trimethylsilylated α-cristobalite SiO<sub>2</sub>(101) (2.4 OSiMe3/nm², 2.4 OH/nm²), C atom (in C2H4O2; bonded to 3 H and C) of reacted acetic acid (turned into C3H7O2 (with CH3 from the slab, on Si)), areal coverage of 0.61 per square nanometer / HSE06 ΔSCF on r²SCAN+rVV10 geometries (remark: not checked against measurements; one of several forms of this termination; other products may be lower) / C 1s XPS chemical shift referenced to the C atom bonded to C and 3 H in the free AcOH molecule: -1.74 eV